DFT results

r2SCAN on r2SCAN+rVV10 geometries run on bare β-Si3N4(0001), Cl atom (bonded to Si, and to Si of the surface; Cl-Si 2.18 Å, Cl-surface Si 2.19 Å; one of 2 alike) of intact adsorbed Si2Cl6, coverage 0.67 per nm² (remark: the surface is metastable, as it has a lower form; partly dissociated, with a bond stretched by over 18%; at best metastable, as a reacted form is lower) finished: Cl Bader charge (ground state) = -0.76 e, q_Bader(Cl) with the core hole (hole charge included) = -0.09 e, Bader electrons gained by the adsorbate upon core-hole creation (overestimates the charge transfer) = 0.23
r2SCAN on r2SCAN+rVV10 geometries run on bare NiSi (010) substrate (Pnma axes, b < a, c), Cl atom (bonded to Si) of intact adsorbed SiMe2Cl2, coverage = 0.89/nm2 (remark: the thin slab distorts; the surface is metastable, as it has a lower form; at best metastable, as a reacted form is lower) finished: Cl Bader charge (ground state) = -0.76 e, q_Bader(Cl) with the core hole (hole charge included) = -0.07 e, Bader electrons gained by the adsorbate upon core-hole creation (overestimates the charge transfer) = 0.32
r2SCAN on r2SCAN+rVV10 geometries run on bare Ge(100), with buckled dimers (p(2×2)), Cl atom (bonded to Zr; one of 3 alike) of intact adsorbed ZrCl4, coverage 0.78 per nm² finished: Cl Bader charge (ground state) = -0.66 e, q_Bader(Cl) with the core hole (hole charge included) = 0.01 e, Bader electrons gained by the adsorbate upon core-hole creation (overestimates the charge transfer) = 0.23, range of initial-state Cl 2p3/2 core-level shifts among like atoms (max − min) = 0.16 eV
r2SCAN on r2SCAN+rVV10 geometries run on hydroxyl-terminated α-Al2O3(0001) at a bridging OH coverage of 15.3 nm⁻², Cl atom (in Cl2Sb; bonded to Sb; accepting an H bond from O; one of 2 alike) of the adsorbed product of the step O-H* + SbCl3 → O-SbCl2* + HCl, coverage = 0.73/nm2 (remark: the product may have lower forms) finished: Cl Bader charge (ground state) = -0.63 e, range of initial-state Cl 2p3/2 core-level shifts among like atoms (max − min) = 0.15 eV
r2SCAN on r2SCAN+rVV10 geometries run on bare, unpassivated (100) TiN, Cl atom (in Cl2P; bonded to P, and to Ti of the surface; one of 2 alike) of reacted PCl3 (split into Cl2P (on Ti) and Cl (on Ti)), coverage = 0.86/nm2 (remark: other products may be lower) finished: Cl Bader charge (ground state) = -0.57 e, q_Bader(Cl) with the core hole (hole charge included) = -0.02 e, Bader electrons gained by the adsorbate upon core-hole creation (overestimates the charge transfer) = 0.69, range of initial-state Cl 2p3/2 core-level shifts among like atoms (max − min) = 0.13 eV
r2SCAN on r2SCAN+rVV10 geometries run on (100)-oriented Si0.5Ge0.5 with a bare surface (tilted dimers, p(2×2) superstructure), Cl atom (bonded to Si; Cl-Si 2.11 Å; one of 4 alike) of intact adsorbed Si2Cl6, coverage = 0.82/nm2 (remark: one random arrangement of the alloy; at best metastable, as a reacted form is lower) finished: Cl Bader charge (ground state) = -0.74 e, q_Bader(Cl) with the core hole (hole charge included) = -0.04 e, Bader electrons gained by the adsorbate upon core-hole creation (overestimates the charge transfer) = 0.28, range of initial-state Cl 2p3/2 core-level shifts among like atoms (max − min) = 0.26 eV
r2SCAN on r2SCAN+rVV10 geometries run on adsorbate-free Mo(110), Cl atom (bonded to W, and to 3 Mo of the surface; one of 2 alike) of intact adsorbed WOCl4, coverage = 0.89/nm2 (remark: partly dissociated, with a bond stretched by over 18%; at best metastable, as a reacted form is lower) finished: Cl Bader charge (ground state) = -0.61 e, q_Bader(Cl) with the core hole (hole charge included) = -0.11 e, Bader electrons gained by the adsorbate upon core-hole creation (overestimates the charge transfer) = 0.64, range of initial-state Cl 2p3/2 core-level shifts among like atoms (max − min) = 0.16 eV
r2SCAN on r2SCAN+rVV10 geometries run on bare C54-TiSi2(001), Cl atom (in Cl2Sn; bonded to Sn, and to Ti of the surface; one of 2 alike) of reacted SnCl4 (split into Cl2Sn (on Si and Ti) and 2 × Cl (on Ti)), coverage 0.64 per nm² (remark: the thin slab distorts; the surface is metastable, as it has a lower form; other products may be lower) finished: Cl Bader charge (ground state) = -0.66 e, q_Bader(Cl) with the core hole (hole charge included) = -0.05 e, Bader electrons gained by the adsorbate upon core-hole creation (overestimates the charge transfer) = 0.57
r2SCAN on r2SCAN+rVV10 geometries run on bare, unpassivated (111) Cu2O, Cl atom (in Cl3Si; bonded to Si, and to Cu of the surface) of reacted SiCl4 (split into Cl3Si (on Cu and O) and Cl (on Cu)), coverage = 0.81/nm2 (remark: another termination may be more stable; the surface is metastable, as it has a lower form; includes a rearrangement of the slab; other products may be lower) finished: Cl Bader charge (ground state) = -0.69 e
r2SCAN on r2SCAN+rVV10 geometries run on bare cubic TaN(100), distorted, Cl atom (bonded to B, and to Ta of the surface; one of 2 alike) of intact adsorbed BCl3, coverage 0.65 per nm² (remark: the thin slab distorts; the surface is metastable, as it has a lower form; a bond of the surface opens) finished: Cl Bader charge (ground state) = -0.67 e, q_Bader(Cl) with the core hole (hole charge included) = -0.03 e, Bader electrons gained by the adsorbate upon core-hole creation (overestimates the charge transfer) = 0.38
r2SCAN on r2SCAN+rVV10 geometries run on hydroxylated monoclinic HfO2(-111) surface (2.3 terminal OH/nm², 2.3 bridging OH/nm²), Cl atom (in Cl5W; bonded to W; Cl-W 2.32 Å; one of 2 alike) of reacted WCl6 (split into Cl5W (on Hf and O) and Cl (on Hf)), coverage = 0.76/nm2 (remark: other products may be lower) finished: Cl Bader charge (ground state) = -0.49 e, range of initial-state Cl 2p3/2 core-level shifts among like atoms (max − min) = 0.29 eV
r2SCAN on r2SCAN+rVV10 geometries run on silicon (100) surface in the 2×1 reconstruction with one chlorine atom bonded to each dimer atom, Cl atom (in AlCl2; bonded to Al; one of 2 alike) of reacted AlMeCl2 (split into AlCl3 (with Cl from the slab, with no bond to the surface) and CH3 (on Si)), coverage = 0.85/nm2 (remark: other products may be lower) finished: Cl Bader charge (ground state) = -0.79 e, q_Bader(Cl) with the core hole (hole charge included) = 0.04 e, Bader electrons gained by the adsorbate upon core-hole creation (overestimates the charge transfer) = 0.17